crystal  system  functional  remark  result
elementary step SiH2Cl2* → SiH2Cl* + Cl* on NbSi2(10-12) (Si termination) with CH3O pre-adsorbed at 7.8 per nm²  1.53 nm² cell  harmonic transition-state theory on RPBE//rev-vdW-DF2  the surface itself rearranges; the layer rearranges into a higher form than its reference, and a lower one may exist; only an estimate, as no saddle converged; further bonds break past the saddle  log10 of the reverse rate constant in s⁻¹ at 300 °C, per site at unit coverages 3.7; log10(reaction probability per collision from the gas) at 300 °C, site blocking by the layer ignored -30.6
the reaction Si2H6* + Cl* → SiH3SiH2* + HCl* on Ir(111) precovered with 7.8 Cl per nm²  1.03 nm² cell  harmonic transition-state theory on RPBE//rev-vdW-DF2  a bond is so stretched that an adsorbate may be little more than its pieces; the layer rearranges into a higher form than its reference, and a lower one may exist; the search may have missed a lower arrangement of the layer; no saddle was found on the path; may be too fast, as any rise to the separated fragments isn't counted  log10 of the reverse rate constant in s⁻¹ at 300 °C, per site at unit coverages 0.6
the reaction Ta(N(CH3)2)2* → Ta(N(CH3)2)* + N(CH3)2* on Al-terminated Al3Ta(110) precovered with 17.2 Al per nm²  1.4 nm² cell  harmonic transition-state theory on RPBE//rev-vdW-DF2  the surface itself rearranges; an adsorbed state may be short-lived; a lower path, on which other bonds change too, may exist  log10 of the reverse rate constant in s⁻¹ at 300 °C, per site at unit coverages 4.5
Ru(CO)4* → Ru(CO)3* + CO* on Al/Ru-terminated RuAl(110)  -  harmonic transition-state theory on rev-vdW-DF2  this method missed its lab check on barriers; the barrier may be far too high, as the path may not begin at the reactant's lowest pose; it probably has a faster way to split; the saddle is mainly another motion than the bond's breaking; further bonds break past the saddle  log10 of the reverse rate constant in s⁻¹ at 300 °C, per site at unit coverages 8.4; common logarithm of the reaction probability per molecule striking the surface from the gas at 300 °C 0.0
the reaction Si3H8* → SiH3SiHSiH3* + H* on Ru/Si-terminated CsCl-type RuSi(110) precovered with 3.1 PF3 per nm²  0.97 nm² cell  harmonic transition-state theory on r2SCAN+rVV10//rev-vdW-DF2  the same calculation in rev-vdW-DF2 missed its lab check on clean surfaces' barriers; an adsorbate has partly split; an adsorbed state may be short-lived  log10 of the reverse rate constant in s⁻¹ at 300 °C, per site at unit coverages 5.7
reaction Si2H6* → 2 SiH3* on Ni-terminated δ-Ni2Si(100) (axes b < a < c) precovered with 5.7 CO per nm²  1.05 nm² cell  harmonic transition-state theory on rev-vdW-DF2  this method missed its lab check on clean surfaces' barriers; the layer rearranges into a higher form than its reference, and a lower one may exist  log10 of the reverse rate constant in s⁻¹ at 300 °C, per site at unit coverages 2.3; log10(reaction probability per collision from the gas) at 300 °C, site blocking by the layer ignored 0.0
the reaction SiCl3OCH3* → SiCl2OCH3* + Cl* on Si-terminated ZrSi2(021) (axes c < a < b)  -  harmonic transition-state theory on rev-vdW-DF2  this method missed its lab check on barriers; the saddle is mainly another motion than the bond's breaking  log10 of the reverse rate constant in s⁻¹ at 300 °C, per site at unit coverages -5.7; common logarithm of the reaction probability per molecule striking the surface from the gas at 300 °C -3.6
the reaction Si2H6* + Cl* → SiH3SiH2* + HCl* on Si-terminated TaSi2(10-12) precovered with 9.2 Cl per nm²  1.53 nm² cell  harmonic transition-state theory on RPBE//rev-vdW-DF2  the surface itself rearranges; the layer rearranges into a higher form than its reference, and a lower one may exist; the layer has a lower arrangement that the search missed; the barrier may be too high, as the path starts above the reactants' lowest state; may include a further rebuilding of the surface; the layer is metastable  log10 of the reverse rate constant in s⁻¹ at 300 °C, per site at unit coverages -12.4
reaction Ru(chd)(CO)3* → Ru(cyclo[CH2CHCHCHCHCH])(CO)3* + H* on Ru(10-11)  chd: 1,3-cyclohexadiene  harmonic transition-state theory on rev-vdW-DF2  this method missed its lab check on barriers; an adsorbate's ring lies on the surface, and has nearly left its metal  log10 of the reverse rate constant in s⁻¹ at 300 °C, per site at unit coverages 3.1
H transfer to the surface (SiH3CH3* → SiH2CH3* + H*) on the Si-terminated (112) slab of tetragonal WSi2 with a preadsorbed Cl layer of 8.0 atoms nm⁻²  1.24 nm² cell  harmonic transition-state theory on rev-vdW-DF2  this method missed its lab check on clean surfaces' barriers; the surface itself rearranges; the layer rearranges into a higher form than its reference, and a lower one may exist; the layer rearranges into a lower form than its reference; the layer has a lower arrangement that the search missed; counts from the reactant's rearranged layer; the top may be too high, as its layer is in a higher form than the reactant's; may include a further rebuilding of the surface  log10 of the reverse rate constant in s⁻¹ at 300 °C, per site at unit coverages -1.0
the reaction Al(C2H5)(Cp)* → Al(Cp)* + C2H5* on Al/Ir-terminated IrAl(110)  -  harmonic transition-state theory on optB88-vdW//rev-vdW-DF2  the same calculation in rev-vdW-DF2 missed its lab check on barriers; the barrier may be far too high, as the top wasn't joined to the reactant; no saddle, as the path falls straight to the products  log10 of the reverse rate constant in s⁻¹ at 300 °C, per site at unit coverages 4.6
surface step BH2OC(CH3)(CHC(CH3)(O))* → BHOC(CH3)(CHC(CH3)(O))* + H* on the Rh(100) surface  -  harmonic transition-state theory on optB88-vdW//rev-vdW-DF2  the same calculation in rev-vdW-DF2 missed its lab check on barriers; a bond is so stretched that an adsorbate may be little more than its pieces  log10 of the reverse rate constant in s⁻¹ at 300 °C, per site at unit coverages 7.4
the reaction W(Cp)* + O* → W(cyclo[CCHCHCHCH])* + OH* on W(110)  -  harmonic transition-state theory on optB88-vdW//rev-vdW-DF2  the same calculation in rev-vdW-DF2 missed its lab check on barriers; an adsorbate's ring lies on the surface, and has nearly left its metal  log10 of the reverse rate constant in s⁻¹ at 300 °C, per site at unit coverages 9.6
reaction MoO(acac)2(OH)* → MoO2(acac)2* + H* on Mo(321)  acac: acetylacetonate  harmonic transition-state theory on RPBE//rev-vdW-DF2  a lower minimum than the products' lies just after the saddle  log10 of the reverse rate constant in s⁻¹ at 300 °C, per site at unit coverages 5.1
reaction Ni(CH3CH(CH3)NCHCHNC(CH3)CH3)(iPr-dad)* → Ni(iPr-dad)* + CH3CH(CH3)NCHCHNC(CH3)CH3* on Al-terminated Ni2Al3(10-11)  iPr-dad: 1,4-diisopropyl-1,4-diazabutadiene  harmonic transition-state theory on r2SCAN+rVV10//rev-vdW-DF2  the same calculation in rev-vdW-DF2 missed its lab check on barriers; no saddle, as the path falls straight to the products; a reactant or product has no intact minimum  log10 of the reverse rate constant in s⁻¹ at 300 °C, per site at unit coverages 3.9
reaction Cu(P(CH3)3)(Cp)* → Cu(Cp)* + P(CH3)3* on Al/Cu-terminated θ-CuAl2(101)  -  harmonic transition-state theory on r2SCAN+rVV10//rev-vdW-DF2  the same calculation in rev-vdW-DF2 missed its lab check on barriers  log10 of the reverse rate constant in s⁻¹ at 300 °C, per site at unit coverages -1.4; common logarithm of the reaction probability per molecule striking the surface from the gas at 300 °C 0.0